Crystal; Symmetry; Functional; Result; lab value
double perovskite Ba2NiO6W; -; r²SCAN; "ρ_calc 7.75 g/cm^3; energy of cohesion 6.00 eV/atom"; -
tetragonal TlInSe2; I4/mcm; r2SCAN+rVV10; "ρ_calc 7.09 g/cm^3; signed distance to the hull of all other phases (positive above) -41 meV per atom; energy of cohesion 3.25 eV/atom"; density 7.18 g/cm³ (tetragonal, single crystal, 293 K)
KLaO; P4/nmm; r²SCAN; "ρ_calc 2.62 g/cm^3; signed distance to the hull of all other phases (positive above) 45 meV per atom; energy of cohesion 4.54 eV/atom; density of states at the Fermi energy 0.34 per eV per atom"; -
AlGaTaZn; Pmmm; r²SCAN; "ρ_calc 9.38 g/cm^3; signed distance to the hull of all other phases (positive above) 121 meV per atom; energy of cohesion 4.12 eV/atom; density of states at the Fermi energy 0.37 per eV per atom"; -
CsIr2La2Si7; Cmcm; GGA-PBEsol; "ρ_calc 6.71 g/cm^3; signed distance to the hull of all other phases (positive above) 59 meV per atom; density of states at the Fermi energy 0.33 per eV per atom"; -
Rh2TiIn; I4/mmm; r²SCAN; "ρ_calc 9.89 g/cm^3; energy of cohesion 5.26 eV/atom; density of states at the Fermi energy 0.314 per eV per atom"; -
Li6MgTe4; P-4m2; r²SCAN; "ρ_calc 3.49 g/cm^3; signed distance to the hull of all other phases (positive above) 13 meV per atom; energy of cohesion 3.00 eV/atom"; -
zircon-type BO4Ta; -; r²SCAN; "ρ_calc 8.00 g/cm^3; signed distance to the hull of all other phases (positive above) -68 meV per atom; energy of cohesion 7.18 eV/atom"; density 7.86 g/cm³ (behierite)
MnFeAl4; P4/mmm; r²SCAN; "ρ_calc 4.54 g/cm^3; signed distance to the hull of all other phases (positive above) 35 meV per atom; energy of cohesion 3.93 eV/atom; density of states at the Fermi energy 0.21 per eV per atom"; -
C6Cr3SbSnTe2; P3m1; r²SCAN; "ρ_calc 4.95 g/cm^3; signed distance to the hull of all other phases (positive above) 66 meV per atom; energy of cohesion 5.20 eV/atom; density of states at the Fermi energy 0.22 per eV per atom"; -
La5Tl2; C2/c; r²SCAN; "ρ_calc 7.77 g/cm^3; signed distance to the hull of all other phases (positive above) 36 meV per atom; energy of cohesion 3.73 eV/atom; density of states at the Fermi energy 1.07 per eV per atom"; -
BaZrN2; P4/nmm; r²SCAN; "ρ_calc 5.83 g/cm^3; signed distance to the hull of all other phases (positive above) -136 meV per atom; energy of cohesion 5.86 eV/atom"; -
ZrGe; Pnma; r²SCAN; "ρ_calc 7.23 g/cm^3; signed distance to the hull of all other phases (positive above) -27 meV per atom; energy of cohesion 5.66 eV/atom; density of states at the Fermi energy 0.17 per eV per atom"; -
RbSScTe; R-3m; r2SCAN+rVV10; "ρ_calc 4.22 g/cm^3; signed distance to the hull of all other phases (positive above) 53 meV per atom; energy of cohesion 4.34 eV/atom"; -
C3NTi4; I4/mmm; r²SCAN; "ρ_calc 5.04 g/cm^3; signed distance to the hull of all other phases (positive above) -3 meV per atom; energy of cohesion 7.05 eV/atom; density of states at the Fermi energy 0.22 per eV per atom"; -
orthorhombic perovskite NdO3Sc; -; r²SCAN; "ρ_calc 6.08 g/cm^3; signed distance to the hull of all other phases (positive above) -47 meV per atom"; density 6.122 g/cm³ (perovskite, from unit-cell volume)
2H-BaCoO3; P63/mmc; r2SCAN+U; "ρ_calc 6.13 g/cm^3; signed distance to the hull of all other phases (positive above) -28 meV per atom"; density 6.1 g/cm³ (BaNiO3 type)
AgRb2SbTe4; Fddd; r2SCAN+rVV10; "ρ_calc 5.09 g/cm^3; signed distance to the hull of all other phases (positive above) 50 meV per atom; energy of cohesion 2.76 eV/atom"; -
F2MoO4Sn; P-1; r2SCAN+rVV10; "ρ_calc 5.29 g/cm^3; signed distance to the hull of all other phases (positive above) 26 meV per atom; energy of cohesion 5.03 eV/atom"; -
AlCu3Er3Si2; Cmc21; r²SCAN; "ρ_calc 7.86 g/cm^3; signed distance to the hull of all other phases (positive above) 39 meV per atom; density of states at the Fermi energy 0.27 per eV per atom"; -
Lu2MgHfO6; P21/c; r²SCAN; "ρ_calc 9.15 g/cm^3; signed distance to the hull of all other phases (positive above) 56 meV per atom; energy of cohesion 7.00 eV/atom"; -
Cu13Nb9O36Ta3; P1; r²SCAN; "ρ_calc 5.52 g/cm^3; signed distance to the hull of all other phases (positive above) 53 meV per atom; energy of cohesion 5.97 eV/atom; density of states at the Fermi energy 0.19 per eV per atom"; -
NaOCN; R3m; r²SCAN; "ρ_calc 1.94 g/cm^3; energy of cohesion 5.12 eV/atom"; density 1.937 g/cm³ (F5_1 type)
BiInSn4; C2/m; r²SCAN; "ρ_calc 7.87 g/cm^3; signed distance to the hull of all other phases (positive above) 219 meV per atom; density of states at the Fermi energy 0.52 per eV per atom"; -